| compound | symmetry | measured | functional | result |
|---|---|---|---|---|
| Ag5AuTe6 | P-1 | - | r2SCAN+rVV10 | closest Au–Te contact distance 2.67 Å; closest Ag–Te contact distance 2.71 Å |
| TlHgF6 | P-1 | - | r2SCAN+rVV10 | electron effective mass m* 11.00 m0 |
| Ag3CuS2 | I4_1/a | Ag3CuS2 (jalpaite, I41/amd): optical gap 1.05 eV (optical reflectance) | r2SCAN+SOC | r2SCAN+SOC band gap 1.34 eV |
| C8H20F6N4O6PRh2 | P-1 | - | r2SCAN+rVV10 | mean net atomic charge of F from Bader analysis -0.83 e |